1. monoclinic hafnium oxide (P2_1/c), lithium-for-hafnium substitution, charge state -1, C1 symmetry: DFT-r2SCAN ⟨d(Li–O)⟩ over 2 O neighbors of the defect Li 1.979 Å, oxygen–oxygen bond distance in the defect centre 1.486 Å, total spin magnetic moment 0 μB